orthorhombic Co2Ge3RhSc3(0 1 0) surface (space group No. 38) (5.5 Å thick film) was studied in PET-OMat-S (machine-learned potential), where its surface energy σ equals 1.83 J m-2.

The (010) surface of AgCdAlTe3 (space group Cm) (8.9 Å film) was studied in DFT (PBEsol), where its surface energy σ equals 0.27 J m-2.

The (001) surface of Ba2MgO3 (space group C2/c) (6.2 Å film) was studied in DFT (PBEsol), where its surface energy σ equals 0.74 J m-2.

tetragonal CuNi8(1 1 0) surface (space group No. 139) (5.2 Å thick film) was studied in MEAM (force field), where its surface energy σ equals 1.93 J m-2.

tetragonal BaGa2IrPt(1 0 0) surface (space group No. 129) (4.4 Å thick film) was studied in optB88-vdW (remark: doubtful: it includes the strain energy of another functional's geometry), where its surface energy σ equals 1.17 J m-2.

orthorhombic O3SnZn(0 1 0) surface (space group No. 30) (3.9 Å thick film) was studied in MACE-MPA-0+D3(BJ) (machine-learned potential), where its surface energy σ equals 1.45 J m-2.

Within MACE-MPA-0 (machine-learned potential), monoclinic FeSe2Tl(1 0 0) surface (space group No. 12) (5.1 Å thick film) is found to have a surface energy σ of 0.15 J m-2.

Within r2SCAN meta-GGA, tetragonal Ir5ScTi4(1 1 0) surface (space group No. 123) (8.3 Å thick film) is found to have a surface energy σ of 2.23 J m-2.

monoclinic KRbS4Sb2(1 0 0) surface (space group No. 5) (19.0 Å thick film) was studied in DFT (PBEsol), where its surface energy σ equals 0.23 J m-2.

Within r2SCAN+rVV10, tetragonal Fe3RuTi4(1 1 0) surface (space group No. 123) (6.3 Å thick film) (remark: doubtful) is found to have a surface energy σ of 2.79 J m-2.

The (001) surface of RuGa2 (space group Fddd) (8.7 Å film) was studied in DFT-LDA (remark: doubtful: it includes the strain energy of another functional's geometry), where its surface energy σ equals 2.10 J m-2.

Within PET-OMAD-S (machine-learned potential), orthorhombic N2TaW(1 1 0) surface (space group No. 36) (8.1 Å thick film) is found to have a surface energy σ of 2.47 J m-2.